DFT results

Crystal; Space group; System; Functional; Remark; Result
NiPd4Mg5; P4/mmm; (101)-oriented surface, film 11.8 angstroms in thickness; r2SCAN; doubtful; electron work function 3.73 eV
La3RuSn; P21/m; -; PBEsol; -; bulk modulus B 47 GPa
neptunium triiodide; Cmcm; -; r2SCAN+D3(BJ); -; max. atomic spin moment ms 3.865 μB
AlNi4U; F-43m; In_Al defect, 1 out of 4; HSE06; -; density of states within about 0.4 eV of the Fermi energy 0.705 states/eV per atom
Ni5PdPt4; P4/mmm; (101)-oriented surface, film 10.6 angstroms in thickness; HSE06; doubtful: the cells may differ in a second way, such as a distortion that only some of them made, so their differences needn't come from the stated change; electron work function 4.66 eV
Ga2Rh4FeAg; P4/mmm; -; r2SCAN; -; total magnetic moment per atom 0.61 μB per atom
TlRb2Br3; Immm; (100)-oriented surface, film 9.5 angstroms in thickness; HSE06; -; computed E_gap 4.47 eV
Ba2Pt3PdZn4; P-4m2; neutral Zn-on-Pt antisite (4-fold site), 30-atom cell; vdW-DF; -; density of states within about 0.4 eV of the Fermi energy 0.354 states/eV per atom
Hf4InN; P2/m; -; vdW-DF-cx; doubtful: the average over energy may be far from the value at the Fermi level itself, and can even change the other way; density of states within about 0.4 eV of the Fermi energy 0.619 states/eV per atom
Y4LaSe5; R-3m; (11-20)-oriented surface, film 8.1 angstroms in thickness; r2SCAN; -; "average nearest-neighbour interatomic distance 2.838 Å; film thickness (nucleus to nucleus) 6.438 Å; shortest interatomic distance d_min 2.752 Å"
HgMgI2; R-3m; (11-20)-oriented surface, film 10.2 angstroms in thickness; r2SCAN; -; E_surf 0.11 J m⁻²
Cu3Au4; I4/mmm; Au_Cu (q = 0) defect (13-fold site), 35-atom cell, Cu-rich growth conditions; PET-OMAD-S (machine-learned potential); -; defect formation energy 0.13 eV
L12 Cu3Au; -; As_Cu defect, 1 out of 24; r2SCAN; -; "unit-cell edge length a 3.754 Å; average distance from the dopant site to its 12 nearest neighbors 2.700 Å; per-atom volume change ΔV/V0 1.375 %"
Pd3PtCa2Si4; P-4m2; Ca_Pd (q = 0) defect (4-fold site), 40 atoms/cell; r2SCAN; -; density of states within about 0.4 eV of the Fermi energy 0.399 states/eV per atom
Ni2PtCoSi2; P4mm; -; r2SCAN; -; density of states within about 0.4 eV of the Fermi energy 0.657 states/eV per atom
PbBi7Ru4; Cm; -; PET-MAD-S 1.6 (machine-learned potential); doubtful: the cell and its end members may not have kept one structure; energy relative to the composition-weighted average of RuBi2 and RuPb2 in their Pnnm forms 7.271 meV atom⁻¹